* copper [Fm3̄m], foreign Mo atom on the (100) crystal face, substitutional Mo on a step-edge Cu site of unreconstructed vicinal (9 1̄ 1), 11.4 Å wide terraces, one Mo every 7.6 Å along the [011] step direction: DFT-PBEsol (remark: converged only to about 0.04 eV) work-function shift Δφ with respect to the clean surface -0.05 eV
* elemental ruthenium [P6₃/mmc], foreign Al atom on the (0001) crystal face, non-reconstructed (011̄9) vicinal with terraces of mean width 10.5 Å bounded alternately by A and B steps, Al dopant on a top-layer Ru site where the lower terrace meets the close-packed A step (square-faceted riser), line density 1 per 8.1 Å of step: DFT-PBEsol (remark: converged only to about 0.04 eV) work-function shift Δφ with respect to the clean surface -0.06 eV